{"formula": "amorphous HfO2 surface bearing 6.7 OH groups per nm²", "case": "reaction C11H19O2* + H2O → Hthd + OH* at a full inhibitor layer of 2,2,6,6-tetramethyl-3,5-heptanedione (enol) (bound by Hthd + OH* → C11H19O2* + H2O; 1.7 per nm²), lateral cell area 1.19 nm², under 10 Pa of gas", "xc": "transition-state theory on optB88-vdW//r²SCAN+rVV10", "remark": "r2SCAN+rVV10 missed its lab check on layers' densities and losses; crowded by its periodic images; one patch of a glass that a learned potential made", "log10 of the net rate per site in s⁻¹, ignoring competing reactions (150 °C)": -9.8, "log10 of the net rate per site in s⁻¹, ignoring competing reactions (250 °C)": -7.3, "log10 of the net rate per site in s⁻¹, ignoring competing reactions (350 °C)": -6.0, "log10 of the net rate per site in s⁻¹, ignoring competing reactions (450 °C)": -5.0}
{"formula": "TiN(111):F (one F in each N site of the next layer to grow)", "case": "reaction Ru(dmbd)(CO)3 → Ru(dmbd)(CO)2* + CO (Ru(dmbd)(CO)3 = tricarbonyl(2,3-dimethylbutadiene)ruthenium), lateral cell area 0.93 nm², under 10 Pa of gas", "xc": "transition-state theory on rev-vdW-DF2//r²SCAN+rVV10", "remark": "this method missed its lab check on sticking probabilities; a higher saddle may lie on the way; an upper limit; the final products' energy is unknown; the product isn't quite the equation's", "log10 of the net rate per site in s⁻¹, ignoring competing reactions (150 °C)": -16.4, "log10 of the net rate per site in s⁻¹, ignoring competing reactions (250 °C)": -13.3, "log10 of the net rate per site in s⁻¹, ignoring competing reactions (350 °C)": -11.2, "log10 of the net rate per site in s⁻¹, ignoring competing reactions (450 °C)": -9.6}
{"formula": "clean copper (111) surface", "case": "reaction HfI4 → HfI3* + I* at a full inhibitor layer of butylphosphonic acid (bound by BuPO3H2 → PC4H10O3* + ½ H2; 5.4 per nm²), less one molecule per cell,, lateral cell area 1.48 nm², under 10 Pa of gas", "xc": "transition-state theory on r²SCAN+rVV10", "remark": "not checked against measurements; a lower path may exist; from a constrained structure, not a true saddle; the inhibitors move aside, over an unknown barrier; the reference layer relaxed to a lower form; the top may be a constrained point on the way into the layer; with estimated vibrations", "log10 of the net rate per site in s⁻¹, ignoring competing reactions (150 °C)": -23.7, "log10 of the net rate per site in s⁻¹, ignoring competing reactions (250 °C)": -19.6, "log10 of the net rate per site in s⁻¹, ignoring competing reactions (350 °C)": -16.7}
{"formula": "clean tungsten (110) surface", "case": "reaction MoO2Br2 → MoO2Br* + Br* at a full inhibitor layer of bis(dimethylamino)dimethylsilane (bound by SiMe2(NMe2)2 → SiC4H12N* + C2H6N*; 1.3 per nm²), less one molecule per cell,, lateral cell area 1.48 nm², under 10 Pa of gas", "xc": "transition-state theory on r²SCAN+rVV10", "remark": "not checked against measurements; an unconfirmed saddle; other bonds change too; with estimated vibrations", "log10 of the net rate per site in s⁻¹, ignoring competing reactions (250 °C)": 4.1, "log10 of the net rate per site in s⁻¹, ignoring competing reactions (400 °C)": 4.1, "log10 of the net rate per site in s⁻¹, ignoring competing reactions (550 °C)": 3.9}
{"formula": "alpha-cristobalite SiO2(101) with 4.9 surface hydroxyls per nm² present as single silanols", "case": "reaction O-H* + Hf(MeCp)2Me(OMe) → O-Hf(MeCp)2(OMe)* + CH4 (Hf(MeCp)2Me(OMe) = methoxo(methyl)bis(methylcyclopentadienyl)hafnium), lateral cell area 1.63 nm², under 10 Pa of gas", "xc": "transition-state theory on ωB97M-V//r²SCAN+rVV10", "remark": "r2SCAN+rVV10 missed its lab check on sticking probabilities; an upper limit; with estimated vibrations", "log10 of the net rate per site in s⁻¹, ignoring competing reactions (150 °C)": -2.5, "log10 of the net rate per site in s⁻¹, ignoring competing reactions (250 °C)": -3.0, "log10 of the net rate per site in s⁻¹, ignoring competing reactions (350 °C)": -3.3, "log10 of the net rate per site in s⁻¹, ignoring competing reactions (450 °C)": -3.5}